Relaxed structures from a DFT study of interstitial Zn near the interface of amorphous Al2O3 on amorphous InGaZn4O7

They can include metastable forms and reference structures, such as a clean host or a free molecule. Learned potentials proposed many of the starting structures, and made any amorphous part.

A periodic cell (Al52Ga11In11O155Zn45, charge +2), relaxed in r2SCAN:
274
Lattice="11 0 0 0 11 0 0 0 25.5228" pbc="T T T"
O 2.198 0.335 0.012
Al 3.64 1.367 0.067
Zn 3.614 4.389 0.064
O 5.564 3.89 0.162
O 8.582 7.771 0.162
Zn 0.575 1.319 0.29
Al 10.692 4.593 0.408
Zn 2.247 6.997 0.4
Zn 5.097 8.637 0.373
Ga 6.646 0.505 0.524
Zn 10.526 7.903 0.473
O 7.006 9.736 0.578
In 7.567 5.815 0.686
O 3.216 8.85 0.781
O 3.008 5.603 1.426
O 6.017 7.204 1.411
Zn 8.632 2.295 1.46
O 3.967 1.898 1.712
O 10.426 1.554 1.878
O 6.88 1.367 2.123
O 7.773 3.968 2.086
O 0.894 7.604 2.074
In 7.758 8.451 2.124
O 10.859 4.493 2.189
In 5.717 3.193 2.297
Zn 4.481 6.515 2.38
O 8.684 6.583 2.536
Zn 1.385 5.701 2.595
Zn 2.382 8.909 2.647
Zn 10.74 10.884 2.832
O 9.557 9.348 2.961
O 1.692 10.69 3.023
Ga 3.067 0.958 3.063
Zn 0.345 2.78 3.202
O 4.891 4.875 3.324
Zn 10.517 7.684 3.529
In 8.958 4.823 3.649
O 3.814 7.904 3.608
O 6.971 9.573 3.662
Zn 6.348 0.593 3.838
O 2.178 2.44 3.808
O 4.434 10.967 3.784
O 5.471 2.484 4.411
Zn 5.26 8.972 4.435
O 1.966 5.466 4.452
Ga 8.672 10.003 4.617
O 10.211 3.367 4.735
In 3.438 3.852 4.675
O 10.306 0.152 4.807
Zn 5.761 5.766 4.831
O 0.968 8.379 4.811
O 9.97 6.317 5.023
Zn 2.639 7.289 5.07
Zn 1.061 10.333 5.244
O 7.688 0.432 5.349
O 7.581 5.015 5.284
Zn 4.382 0.616 5.645
O 6.386 7.399 5.556
In 0.387 4.844 5.76
O 8.949 8.639 5.828
Zn 9.459 1.591 5.888
Ga 8.153 6.862 5.931
O 2.522 0.318 6.116
O 4.678 4.667 6.085
In 6.48 3.248 6.176
O 5.028 9.775 6.205
In 10.801 7.978 6.573
O 1.869 3.624 6.655
O 3.317 7.705 6.815
Zn 6.668 10.774 6.895
Zn 1.582 1.694 6.968
O 5.466 1.455 7.064
O 8.229 2.461 7.138
Zn 5.433 8.144 7.226
O 0.878 9.552 7.339
Zn 2.991 9.634 7.266
O 0.571 6.2 7.44
O 10.769 1.525 7.547
O 8.726 6.848 7.754
Zn 4.691 5.115 7.957
O 6.244 4.008 8.218
Zn 2.368 6.828 8.2
O 6.802 9.537 8.368
Zn 9.738 2.875 8.497
Ga 1.985 3.856 8.518
O 5.615 6.739 8.522
Zn 0.122 10.86 8.513
Zn 4.258 1.203 8.561
Zn 6.996 2.304 8.747
Zn 7.3 5.598 8.82
O 2.605 2.155 8.898
Zn 10.217 5.746 8.931
O 3.887 10.307 8.877
O 3.123 5.163 9.105
In 8.358 8.437 9.229
O 8.796 4.439 9.303
O 0.403 4.052 9.396
O 9.598 10.112 9.576
O 2.187 7.796 9.801
O 5.741 1.321 9.929
Zn 5.682 10.159 9.972
O 8.615 1.992 10.066
O 1.218 0.009 10.168
O 10.254 7.154 10.319
Zn 5.536 7.234 10.381
O 7.509 6.996 10.474
Ga 8.537 0.274 10.639
In 2.857 9.6 10.604
In 2.186 1.716 10.99
Ga 8.428 3.657 11.017
Ga 0.943 7.284 11.006
Zn 3.477 5.095 11.107
O 4.738 8.803 11.172
O 7.262 10.119 11.155
Zn 10.887 10.102 11.237
O 6.625 3.801 11.325
Ga 5.422 2.391 11.382
Zn 0.37 4.332 11.376
O 3.739 3.185 11.502
O 3.482 0.265 11.765
O 9.582 4.845 11.848
O 1.658 5.771 11.921
O 4.896 6.111 11.913
Zn 8.881 6.829 11.879
O 0.988 8.8 12.04
O 0.577 2.53 12.057
O 9.584 0.154 12.191
Zn 6.365 5.193 12.711
Zn 4.783 7.865 12.933
Ga 10.13 1.722 13.005
O 8.52 2.66 13.039
Zn 7.724 9.762 12.985
O 5.633 1.516 13.097
O 9.005 8.309 13.331
Al 4.045 0.537 13.39
O 7.92 5.992 13.581
Al 2.023 6.105 13.723
Zn 10.902 8.602 13.71
Zn 9.297 4.671 13.813
O 3.059 7.549 13.773
Zn 4.205 3.312 13.954
O 6.324 8.461 14.013
O 3.059 1.754 14.057
Ga 7.067 2.286 14.165
Zn 1.406 2.745 14.194
O 2.703 4.549 14.229
O 6.12 3.969 14.266
O 0.509 6.848 14.335
O 0.07 1.23 14.423
O 4.165 10.045 14.378
O 10.816 3.955 14.53
Al 7.707 7.461 14.626
O 7.203 10.787 14.613
O 1.232 9.671 14.771
Al 2.815 8.892 14.887
Al 5.763 9.844 15.221
Al 0.343 10.981 15.553
O 7.916 1.956 15.84
Al 5.858 4.833 15.923
O 9.69 10.365 15.943
Al 8.144 0.227 16.036
O 4.275 5.719 16.021
O 6.758 6.492 15.964
O 4.57 3.261 16.081
Al 0.286 6.726 16.077
O 8.806 7.773 16.065
O 1.65 3.098 16.248
Al 2.985 4.377 16.172
Al 0.089 4.153 16.262
O 1.512 5.547 16.406
O 5.389 0.285 16.537
O 9.993 5.623 16.54
O 3.064 8.272 16.52
O 6.147 8.96 16.695
O 7.458 4.37 16.8
Al 8.292 5.98 16.863
Al 9.709 8.938 16.986
O 0.886 0.466 17.087
Al 4.908 1.883 17.111
O 0.333 8.222 17.054
O 10.033 3.173 17.308
Al 8.136 2.858 17.437
Al 1.685 1.903 17.509
Al 3.519 6.44 17.478
O 7.756 10.891 17.741
Al 6.346 7.583 17.798
Al 1.928 8.634 17.826
O 3.357 1.521 17.945
O 3.263 4.651 18.015
Al 6.057 10.311 17.963
O 6.258 2.524 18.138
O 7.744 6.618 18.44
O 5.008 6.644 18.467
O 2.397 7.164 18.652
O 9.518 9.36 18.68
O 2.317 10.004 18.848
O 1.225 2.872 18.939
O 8.956 1.809 18.964
Al 10.383 3.042 19.067
O 5.979 8.898 19.101
Al 8.983 0.034 19.175
O 5.153 0.255 19.344
Al 3.383 0.37 19.281
Al 2.567 4.126 19.498
O 9.03 4.201 19.588
Al 5.753 3.154 19.692
O 6.423 4.769 20.043
Al 8.148 5.648 20.008
O 1.15 5.192 20.11
Al 5.173 5.986 20.096
Al 10.035 8.469 20.079
O 10.704 0.156 20.212
O 4.022 3.01 20.2
O 0.761 8.376 20.195
Al 2.027 6.922 20.359
O 9.294 6.975 20.417
Al 1.224 10.113 20.377
O 7.816 10.765 20.53
Al 5.05 8.684 20.587
Zn 8.371 2.674 20.74
O 3.576 5.551 20.671
O 2.43 0.43 20.797
Al 6.189 0.391 20.853
O 6.499 2.146 20.931
O 10.645 2.817 20.964
O 3.323 8.345 21.006
O 5.853 7.198 21.206
Al 0.584 4.238 21.449
O 5.313 10.046 21.641
Al 10.889 1.189 21.73
O 9.541 9.143 21.656
Al 3.9 2.788 21.975
O 2.258 3.683 22.078
O 8.392 5.557 22.072
O 1.863 6.624 22.16
Al 9.021 7.267 22.175
Al 8.4 10.425 22.201
O 9.216 1.157 22.412
O 0.851 10.224 22.358
Al 2.396 0.329 22.598
Al 3.323 5.399 22.562
O 4.033 1.186 22.675
O 4.735 4.12 22.825
Al 3.005 8.083 22.773
O 6.858 0.344 22.958
O 1.128 1.625 23.023
O 10.835 4.712 22.986
O 7.651 7.986 22.998
Al 6.007 7.237 23.093
O 4.239 6.856 23.202
O 10.451 7.465 23.258
O 7.614 3.352 23.377
Al 8.982 4.614 23.393
Al 10.61 9.294 23.388
Al 5.105 10.594 23.373
O 3.243 9.887 23.474
Al 7.947 1.621 23.591
Al 0.839 6.354 23.676
Al 1.622 3.279 23.866
O 8.975 9.995 23.885
Al 6.08 4.216 23.994
O 2.288 5.084 24.093
O 5.759 8.9 24.081
O 6.576 5.882 24.199
O 1.948 7.885 24.224
Al 7.721 8.911 24.566
O 3.083 2.743 24.719
Al 2.121 9.588 25.036
O 5.066 0.451 25.058
O 0.3 9.538 25.089
O 0.434 3.163 25.215
O 9.091 4.728 25.166
O 8.055 1.454 25.302
O 0.354 6.144 25.432

A periodic cell (Al52Ga11In11O155Zn45, charge +2), relaxed in r2SCAN:
274
Lattice="11 0 0 0 11 0 0 0 25.5228" pbc="T T T"
Zn 0.531 1.236 0.012
O 2.284 0.413 0.118
O 8.648 7.775 0.095
Al 3.72 1.41 0.153
O 5.826 4.183 0.153
Zn 3.902 4.515 0.226
Al 10.744 4.613 0.346
Zn 2.336 6.98 0.353
Zn 10.598 7.989 0.406
Zn 5.149 8.635 0.377
Ga 6.708 0.54 0.534
In 7.573 5.79 0.64
O 7.15 9.797 0.604
O 3.291 8.882 0.821
Zn 8.704 2.292 1.406
O 6.058 7.223 1.396
O 3.072 5.671 1.488
O 10.5 1.549 1.739
O 4.119 1.93 1.786
O 0.922 7.655 2.046
O 7.866 3.937 2.095
O 10.931 4.506 2.12
In 7.818 8.445 2.103
O 6.973 1.358 2.153
In 5.855 3.201 2.387
Zn 4.551 6.576 2.44
O 8.674 6.556 2.47
Zn 1.403 5.747 2.582
Zn 2.433 8.923 2.652
Zn 10.771 10.922 2.772
O 9.61 9.354 2.942
Ga 3.116 0.98 3.076
Zn 0.375 2.787 3.108
O 1.733 10.702 3.068
O 4.945 4.889 3.324
Zn 10.585 7.72 3.53
In 8.995 4.845 3.639
O 7.015 9.565 3.649
O 3.852 7.937 3.655
O 2.203 2.459 3.781
O 4.458 0.001 3.85
Zn 6.37 0.599 3.87
O 5.552 2.511 4.436
O 1.998 5.496 4.442
Zn 5.332 8.971 4.475
Ga 8.703 10.01 4.596
O 10.249 3.377 4.67
In 3.456 3.869 4.652
O 10.32 0.179 4.761
O 0.996 8.405 4.843
Zn 5.772 5.779 4.858
O 10.011 6.338 4.98
Zn 2.667 7.316 5.102
Zn 1.088 10.361 5.167
O 7.609 5.057 5.281
O 7.711 0.411 5.376
O 6.369 7.413 5.595
Zn 4.343 0.545 5.732
In 0.412 4.838 5.721
O 8.962 8.641 5.813
Zn 9.442 1.581 5.891
Ga 8.147 6.882 5.922
O 4.66 4.69 6.089
O 2.48 0.267 6.198
In 6.481 3.277 6.197
O 5.085 9.778 6.231
O 1.847 3.585 6.644
In 10.805 7.966 6.577
O 3.276 7.748 6.868
Zn 6.686 10.786 6.926
Zn 1.502 1.659 6.992
O 5.447 1.461 7.111
O 8.204 2.482 7.122
Zn 5.358 8.164 7.267
O 0.576 6.167 7.422
Zn 2.823 9.619 7.439
O 0.795 9.509 7.471
O 10.697 1.492 7.576
O 8.723 6.864 7.743
Zn 4.653 5.12 7.977
O 6.214 4.03 8.225
Zn 2.342 6.812 8.239
O 6.745 9.592 8.444
Zn 9.646 2.871 8.508
Ga 1.943 3.839 8.501
Zn 4.189 1.188 8.567
O 5.559 6.756 8.554
Zn 0.012 10.845 8.603
Zn 6.889 2.297 8.767
O 2.527 2.126 8.896
Zn 7.255 5.624 8.86
Zn 10.188 5.716 8.887
O 3.82 10.313 8.985
O 3.084 5.121 9.124
In 8.336 8.471 9.16
O 8.741 4.465 9.344
O 0.352 3.994 9.383
O 9.488 10.126 9.675
O 2.344 7.741 9.874
O 5.579 1.387 9.995
O 8.48 2.015 10.014
Zn 5.655 10.224 10.052
O 10.367 7.104 10.247
O 1.123 10.954 10.232
O 7.47 7.071 10.443
Zn 5.462 7.319 10.393
Ga 8.514 0.362 10.787
In 2.8 9.632 10.752
In 2.035 1.696 10.945
Ga 1.02 7.259 11.011
Ga 8.316 3.629 11.059
Zn 3.406 5.118 11.168
O 6.495 3.865 11.347
Zn 0.298 4.393 11.31
O 4.715 8.877 11.293
O 7.113 10.389 11.332
Ga 5.265 2.473 11.417
Zn 10.735 9.965 11.363
O 3.567 3.187 11.571
Zn 8.931 6.911 11.741
O 9.504 4.853 11.84
O 4.861 6.148 11.92
O 1.623 5.743 11.995
O 1.123 8.79 12.034
O 3.207 0.339 12.06
O 9.736 0.401 12.153
O 0.607 2.651 12.169
O 9.322 8.643 12.623
Zn 6.423 5.336 12.689
O 8.299 2.532 12.827
Zn 4.677 7.834 12.981
Zn 7.679 9.583 12.97
Ga 10.042 1.922 13.159
O 5.318 1.743 13.289
Al 3.895 0.541 13.633
O 7.947 6.226 13.563
Zn 10.938 8.533 13.632
Zn 9.528 5.138 13.773
O 2.932 7.497 13.839
Al 1.857 6.071 13.897
Zn 1.42 2.794 13.968
Ga 6.99 2.446 14.099
Zn 4.3 3.408 14.058
O 0.044 6.589 14.064
O 6.291 8.331 14.113
O 2.642 4.396 14.155
O 6.2 4.167 14.291
O 10.319 3.561 14.432
O 0.093 1.169 14.457
O 4.157 9.962 14.456
O 7.16 10.691 14.517
O 2.88 1.473 14.743
Al 7.524 7.276 14.929
O 1.149 9.508 14.891
Al 2.802 8.822 14.976
Al 5.811 9.755 15.246
Al 0.199 10.849 15.524
O 7.744 1.892 15.706
O 1.608 6.005 15.8
O 9.085 7.615 15.802
Al 8.039 0.16 15.946
Al 10.925 6.644 15.901
O 4.735 3.175 16.024
Al 5.852 4.776 16.038
O 4.221 5.626 16.013
O 9.592 10.293 16.016
Al 2.693 4.59 16.057
O 1.403 3.233 16.153
Al 10.622 3.531 16.163
O 6.624 6.444 16.169
Al 2.18 1.656 16.377
O 5.421 0.156 16.558
O 10.093 5.218 16.562
O 3.127 8.329 16.622
O 6.706 9.016 16.686
O 0.911 0.589 16.954
O 7.42 4.203 16.961
Al 9.587 8.808 17.033
Al 4.941 1.811 17.09
O 0.181 8.002 17.085
Al 7.838 2.498 17.441
O 9.704 2.669 17.398
Al 3.622 6.37 17.532
Al 8.646 5.292 17.594
O 7.761 0.286 17.748
O 3.306 1.52 17.683
Al 6.474 7.443 17.738
O 2.893 4.659 17.849
Al 1.772 8.424 17.77
Al 6.111 10.299 18.014
O 6.128 2.453 18.21
O 5.155 6.385 18.444
O 7.923 6.652 18.457
O 2.482 7.098 18.666
O 9.441 9.481 18.692
O 1.615 9.921 18.692
Al 1.009 0.674 18.814
O 0.974 2.538 18.898
O 5.881 8.772 18.93
Al 8.768 0.202 19.242
Al 10.08 2.982 19.245
Al 2.266 3.763 19.197
O 9.344 4.676 19.168
O 5.311 0.163 19.396
O 8.314 2.242 19.384
Zn 3.673 1.089 19.583
O 10.426 0.739 19.777
Al 6.693 2.982 19.814
O 3.53 2.942 20.142
O 6.713 4.74 20.13
O 1.262 4.969 20.128
Al 5.322 5.864 20.134
Al 10.107 8.655 20.124
Al 8.313 5.782 20.153
O 0.739 8.041 20.161
Al 2.051 6.611 20.317
Al 1.828 9.468 20.437
Al 5.088 8.696 20.505
O 2.106 0.318 20.559
O 9.105 7.348 20.562
O 7.718 10.742 20.588
O 3.709 5.663 20.765
O 3.311 8.525 20.84
Al 6.102 0.39 21.022
O 5.867 2.176 21.13
O 10.542 3.009 21.061
O 5.932 7.224 21.131
Al 10.612 1.324 21.606
Al 0.728 4.174 21.592
O 9.956 9.728 21.571
O 5.304 9.942 21.714
Al 4.117 2.792 21.822
O 8.569 5.565 22.028
O 1.918 6.64 22.149
Al 8.422 10.46 22.246
O 2.213 3.516 22.336
Al 9.036 7.255 22.302
O 1.436 9.527 22.259
Al 2.329 0.241 22.437
O 9.071 1.202 22.394
O 3.87 1.168 22.545
Al 3.487 5.596 22.598
Al 2.86 8.284 22.736
O 4.775 4.221 22.787
O 7.726 8.261 22.839
O 6.777 0.385 22.95
O 0.777 0.981 22.894
O 10.918 4.892 23.006
Al 6.039 7.46 23.008
O 4.26 7.158 23.106
O 10.487 7.633 23.215
O 7.609 3.462 23.321
Al 9.102 4.548 23.333
Al 10.777 9.462 23.287
Al 5.103 10.575 23.445
Al 7.84 1.726 23.512
Al 0.854 6.474 23.648
O 3.355 9.951 23.607
Al 6.163 4.4 23.892
O 9.077 10.05 23.888
O 6.647 6.078 24.017
Al 1.955 3.584 24.086
O 2.534 5.281 24.18
O 5.894 8.968 24.152
O 1.956 7.931 24.278
Al 7.819 8.998 24.581
O 3.318 2.877 24.886
O 0.403 9.723 25.023
O 5.12 0.505 25.081
O 0.569 3.21 25.117
O 9.135 4.706 25.112
Al 2.231 9.67 25.09
O 8.015 1.552 25.233
O 0.383 6.183 25.39

A periodic cell (Al52Ga11In11O155Zn45, charge +1, net moment 1 μB), relaxed in r2SCAN:
274
Lattice="11 0 0 0 11 0 0 0 25.5228" pbc="T T T"
Zn 0.527 1.25 0.047
O 2.276 0.423 0.091
O 5.831 4.204 0.116
O 8.638 7.774 0.084
Al 3.715 1.414 0.151
Zn 3.915 4.515 0.237
Al 10.732 4.612 0.341
Zn 2.311 6.995 0.375
Zn 10.583 7.983 0.413
Zn 5.139 8.632 0.383
Ga 6.694 0.54 0.537
In 7.548 5.766 0.645
O 7.143 9.796 0.611
O 3.281 8.893 0.819
Zn 8.691 2.285 1.417
O 6.043 7.219 1.388
O 3.067 5.669 1.481
O 10.484 1.537 1.74
O 4.117 1.925 1.782
O 0.924 7.646 2.032
O 7.835 3.921 2.098
O 10.922 4.497 2.111
In 7.812 8.43 2.11
O 6.966 1.346 2.158
In 5.836 3.178 2.442
O 8.65 6.53 2.441
Zn 4.551 6.557 2.451
Zn 1.401 5.725 2.589
Zn 2.433 8.92 2.667
Zn 10.77 10.916 2.791
O 9.608 9.338 2.955
Ga 3.116 0.974 3.083
Zn 0.368 2.782 3.115
O 1.733 10.699 3.057
O 4.932 4.875 3.349
Zn 10.607 7.718 3.534
In 8.98 4.837 3.635
O 3.853 7.926 3.655
O 7.022 9.54 3.671
O 2.197 2.456 3.772
O 4.473 10.976 3.819
Zn 6.395 0.555 3.861
O 5.518 2.466 4.483
O 1.977 5.496 4.453
Zn 5.309 8.984 4.486
Ga 8.718 9.995 4.622
O 10.233 3.367 4.669
In 3.425 3.867 4.702
O 10.33 0.169 4.772
O 1.019 8.415 4.827
Zn 5.765 5.794 4.873
O 9.987 6.359 4.971
Zn 2.672 7.297 5.107
Zn 1.112 10.377 5.194
O 7.599 5.053 5.278
O 7.717 0.401 5.381
O 6.387 7.428 5.605
Zn 4.399 0.633 5.687
In 0.384 4.839 5.74
Zn 9.455 1.597 5.878
Ga 8.168 6.881 5.927
O 8.974 8.66 5.88
O 4.673 4.696 6.107
O 2.536 0.325 6.16
In 6.494 3.294 6.206
O 5.039 9.801 6.245
O 1.872 3.599 6.644
In 10.849 8 6.577
O 3.305 7.735 6.863
Zn 6.682 10.78 6.926
Zn 1.513 1.673 6.972
O 5.487 1.465 7.145
O 8.222 2.491 7.119
Zn 5.388 8.158 7.266
O 0.582 6.195 7.431
O 0.872 9.561 7.417
Zn 2.938 9.652 7.359
O 10.717 1.496 7.574
O 8.693 6.823 7.759
Zn 4.661 5.119 7.993
O 6.222 4.025 8.249
Zn 2.361 6.824 8.24
O 6.741 9.574 8.435
Zn 9.659 2.88 8.497
Ga 1.955 3.845 8.505
Zn 4.196 1.192 8.566
O 5.561 6.755 8.57
Zn 0.046 10.843 8.586
Zn 6.898 2.278 8.753
O 2.548 2.138 8.922
Zn 7.264 5.621 8.855
Zn 10.196 5.718 8.878
O 3.841 10.317 8.988
O 3.092 5.123 9.148
In 8.342 8.46 9.139
O 0.364 3.996 9.386
O 8.753 4.463 9.359
O 9.511 10.112 9.658
O 2.357 7.733 9.887
O 5.587 1.379 10.005
O 8.491 2.007 10.01
Zn 5.662 10.218 10.046
O 1.132 10.949 10.234
O 10.382 7.093 10.26
Zn 5.475 7.319 10.404
O 7.478 7.079 10.456
In 2.808 9.63 10.735
Ga 8.531 0.347 10.763
In 2.043 1.695 10.952
Ga 1.034 7.248 11.021
Ga 8.328 3.624 11.053
Zn 3.414 5.117 11.171
Zn 0.306 4.392 11.306
O 4.719 8.877 11.303
Zn 10.747 9.951 11.349
O 7.129 10.379 11.318
Ga 5.282 2.461 11.419
O 6.51 3.853 11.37
O 3.594 3.19 11.64
Zn 8.942 6.903 11.736
O 9.513 4.845 11.852
O 4.87 6.142 11.937
O 1.631 5.736 12.016
O 1.129 8.784 12.043
O 3.21 0.333 12.062
O 9.741 0.383 12.145
O 0.61 2.645 12.175
O 9.325 8.625 12.643
Zn 6.437 5.33 12.692
O 8.31 2.523 12.835
Zn 4.676 7.831 12.982
Zn 7.689 9.582 12.958
Ga 10.048 1.905 13.147
O 5.327 1.72 13.302
Al 3.893 0.533 13.634
O 7.952 6.21 13.575
Zn 10.948 8.522 13.634
Zn 9.542 5.133 13.779
Al 1.868 6.059 13.916
O 2.937 7.49 13.855
Zn 1.413 2.796 13.976
Zn 4.297 3.416 13.987
Ga 6.993 2.431 14.093
O 0.059 6.582 14.089
O 6.298 8.33 14.11
O 2.642 4.389 14.163
O 6.19 4.148 14.301
O 10.334 3.558 14.443
O 0.079 1.158 14.461
O 4.158 9.954 14.461
O 7.167 10.691 14.511
O 2.861 1.446 14.741
Al 7.53 7.274 14.924
O 1.152 9.502 14.906
Al 2.804 8.818 14.983
Al 5.816 9.755 15.233
Al 0.191 10.841 15.526
O 7.732 1.89 15.711
O 1.631 5.982 15.826
O 9.078 7.609 15.812
Al 8.035 0.159 15.947
Al 10.95 6.626 15.919
O 4.642 3.2 16.016
Al 5.841 4.788 16.027
O 4.228 5.647 16.006
O 9.585 10.287 16.022
Al 2.744 4.549 16.06
O 1.409 3.223 16.163
Al 10.63 3.529 16.173
O 6.626 6.45 16.167
Al 2.171 1.641 16.372
O 5.416 0.173 16.546
O 10.095 5.214 16.575
O 3.123 8.323 16.632
O 6.691 9.026 16.682
O 0.894 0.587 16.958
O 7.408 4.206 16.955
Al 9.583 8.8 17.034
Al 4.915 1.826 17.071
O 0.177 7.996 17.089
Al 7.827 2.502 17.438
O 9.694 2.669 17.399
Al 3.599 6.386 17.511
Al 8.633 5.298 17.588
O 7.751 0.286 17.747
O 3.293 1.503 17.682
Al 6.461 7.451 17.732
Al 1.762 8.427 17.776
O 2.908 4.659 17.855
Al 6.097 10.312 18.006
O 6.105 2.462 18.191
O 5.135 6.404 18.434
O 7.907 6.656 18.456
O 2.463 7.093 18.664
O 9.433 9.479 18.69
O 1.606 9.925 18.689
Al 1 0.68 18.815
O 0.963 2.543 18.899
O 5.872 8.784 18.922
Al 8.755 0.195 19.239
Al 10.063 2.983 19.244
Al 2.258 3.768 19.193
O 9.328 4.679 19.165
O 5.305 0.169 19.395
O 8.29 2.249 19.375
Zn 3.666 1.091 19.584
O 10.409 0.745 19.767
Al 6.668 2.987 19.802
O 3.519 2.944 20.137
O 6.694 4.745 20.118
O 1.251 4.967 20.13
Al 8.298 5.787 20.15
Al 5.305 5.872 20.12
Al 10.098 8.659 20.127
O 0.729 8.045 20.155
Al 2.038 6.609 20.315
Al 1.818 9.47 20.434
Al 5.079 8.703 20.495
O 2.092 0.322 20.552
O 9.093 7.353 20.558
O 7.707 10.739 20.585
O 3.696 5.668 20.758
O 3.303 8.533 20.827
Al 6.093 0.393 21.025
O 5.853 2.179 21.123
O 10.523 3.005 21.058
O 5.924 7.23 21.116
Al 10.59 1.317 21.602
Al 0.716 4.163 21.591
O 9.95 9.738 21.567
O 5.296 9.941 21.711
Al 4.096 2.796 21.82
O 8.56 5.571 22.018
O 1.911 6.652 22.141
Al 8.404 10.446 22.248
O 2.195 3.493 22.333
Al 9.025 7.26 22.3
O 1.43 9.526 22.252
Al 2.315 0.242 22.435
O 9.05 1.197 22.387
O 3.857 1.168 22.534
Al 3.484 5.611 22.594
Al 2.85 8.29 22.733
O 4.763 4.229 22.769
O 7.721 8.293 22.816
O 6.761 0.388 22.943
O 0.756 0.967 22.878
O 10.907 4.897 22.992
Al 6.035 7.477 22.993
O 4.256 7.172 23.091
O 10.481 7.637 23.204
O 7.601 3.465 23.3
Al 9.093 4.551 23.326
Al 10.769 9.469 23.29
Al 5.095 10.572 23.446
Al 7.827 1.728 23.51
Al 0.851 6.476 23.646
O 3.347 9.952 23.6
Al 6.159 4.415 23.865
O 9.07 10.055 23.89
O 6.651 6.091 23.975
Al 1.956 3.588 24.086
O 2.521 5.285 24.158
O 5.89 8.971 24.152
O 1.956 7.928 24.276
Al 7.812 9.003 24.589
O 3.324 2.885 24.882
O 0.397 9.715 25.02
O 5.11 0.504 25.075
O 0.567 3.215 25.109
O 9.125 4.701 25.102
Al 2.222 9.672 25.089
O 7.993 1.556 25.229
O 0.37 6.182 25.379
